DFT results

Hf(NEtMe)4 adsorbed on bare Mo(110), undissociated, 0.65 molecules/nm² by rev-vdW-DF2 => closest bonding distance of adsorbate N to surface Mo 2.30 angstrom
gas-phase reaction Ru(iPr-amd)2(CO)2 + H2 → RuH(iPr-amd)(CO)2 + HiPr-amd, iPr-amd: N,N'-diisopropylacetamidinato by ωB97M(2)//PBE0-D3(BJ) (remark: not checked against measurements; oxidative addition wasn't searched) => single-step enthalpy barrier at 298 K from separated reactants 127.4 kJ/mol
m-HfO2, Cr_Hf defect by DD-RSH-CAM (remark: this method missed its lab check on levels) => emission FWHM at 300 K for hole capture in charge state -2 0.92 eV
HF-assisted hydrolysis of the Si–O bond in the SiO2 cluster model Si(OH)2F-OSi(OH)3 in aqueous solution, plus 3 explicit H2O, etchant conc. 1 M, proceeding associatively on a path other than the lowest found by r2SCAN-D4/SMD//B3LYP-D4 (remark: this method missed its lab check) => Gibbs free energy of activation ΔG‡ at 25 °C for the greatest climb from the reactants or any previously reached minimum 75.0 kJ/mol
beta-Si3N4 (space group P63/m), Ti_i diffusion, path: the lowest for long-range travel along one line, charge +2 by r²SCAN (remark: the supercell may bias an open shell's anisotropy; not checked against measurements) => strain derivative of the migration barrier for biaxial strain in the (001) plane (tensile positive) -38 meV/%, lowest (signed) strain coefficient of the migration energy among orientations, under uniaxial tension along [100] -80 meV/%, highest change in migration barrier per unit tensile strain over all orientations, uniaxial stress along [100] 42 meV/%
bare Cu(111) surface, reaction AlMe2(OiPr) → AlMe(OiPr)* + Me* (AlMe2(OiPr) = isopropoxodimethylaluminium), surface cell area 0.88 nm² by rev-vdW-DF2//r2SCAN+rVV10 (remark: not checked against measurements) => ΔE, separated reactants → adsorbed products -0.96 eV
isolated neutral N–Tc diatomic system, spin treatment: unrestricted, state: lowest found by scalar-relativistic r2SCAN => number of excess majority-spin electrons at a distance of 1 Å 2, number of excess majority-spin electrons at a distance of 1.1 Å 2, number of excess majority-spin electrons at a distance of 1.2 Å 2, number of excess majority-spin electrons at a distance of 1.3 Å 2, number of excess majority-spin electrons at a distance of 1.4 Å 2
the Σ85 (760)[001] symmetric tilt grain boundary in fcc Ir by r²SCAN (remark: not checked against measurements) => perfect-crystal cleavage energy for the planes of the boundary 6.44 J m-2
amorphous SiCN:H dielectric whose H atomic fraction is 21% (represented by Si46N32C26H28), one CH4 molecule by r2SCAN+rVV10 (remark: not checked against measurements; the glass is a bond-switching model; for the intact gas, which may also react with the glass; in some cells counted from a lower form of the glass) => median lowest-site insertion energy E_ins (5 cells, free-gas reference, negative = bound) -0.33 eV, median of the minimum-energy-site solution energies of 5 cells (ZPVE included, free gas as reference, negative means bound) -0.28 eV
reaction 1/2 [RhCl(PF3)2]2(g) + 1/4 [AlH(CH3)2]2(g) → Rh(s) + 1/2 Al(CH3)Cl2(g) + 2 PF3(g) + 1/2 CH4(g) by ωB97M-V with measured sublimation enthalpies (remark: this method missed its lab check) => heat of reaction at 298 K (ΔH) -0.70 eV
w-Ga0.75Sc0.25N:Gd with Gd at 8.33% of cation sites, stress-free, Ga32Sc12Gd4N48 SQS supercell, one configuration, monodomain by LDA (remark: the same calculation in r2SCAN+rVV10 missed its lab check) => piezoelectric tensor component d33 15.5 pm/V, piezoelectric tensor component d31 -6.0 pm/V, piezoelectric tensor component d15 -4.4 pm/V, effective thin-film piezoelectric constant d33,f, clamped in plane, along c 8.90 pm/V
dried amorphous SiO2, with strained, exposed Si and 1.4 free OH per nm², SiH3Cl adsorbed, 1.45 nm² cell, gas at 10 Pa by transition-state theory on rev-vdW-DF2//r2SCAN+rVV10 (remark: not checked against measurements; one patch of a glass that a learned potential made; the slab has a lower form) => log₁₀ of the equilibrium fractional surface coverage of the undissociated molecule at 250 °C, reactions excluded -8.3
low-density non-crystalline InGaZnO4 (mass density 4.75 g/cm³), In atom (bonded to 5 O; to 6 O without the defect; 2.64 Å from the defect) at an O vacancy (charge 0; the missing O was bonded to 2 In, 1 Ga and 1 Zn; nearest metals Ga at 2.0 Å, Zn at 2.5 Å, In at 2.6 Å, In at 2.9 Å and Zn at 3.3 Å) by HSE06 on r2SCAN geometries (remark: such values missed their lab check, which had only other elements; a learned potential made the glass) => quadrupole coupling constant C_Q of ¹¹⁵In 282 MHz
gas-phase ion-pair formation e⁻ + BMe2(iPr) → BMe2⁺ + iPr⁻ + e⁻ by PBE0-D3(BJ)//ωB97X-D3(BJ) (remark: not checked against measurements) => minimum energy thermochemically required for the reaction at 0 K 10.36 eV
single Co adatom on Al-substituted Ta(110) (Al in 1/4 of the top layer) by r2SCAN+rVV10 (remark: this method missed its lab check on metal adatoms; the added element's arrangement is assumed) => energy change on adsorbing an isolated atom on the surface (negative if bound) -4.570 eV
AlOF (amorphous), reaction Al(OCH3)* + F* + CH3OH(g) → Al(OCH3)2* + HF(g) at a top Al atom (originally bonded to 4 F and 2 O), 1.39 nm² supercell with the surface rebuilt by ωB97M-V//r2SCAN+rVV10 (remark: not checked against measurements; one site of one small amorphous model) => energy change on ligand uptake 0.05 eV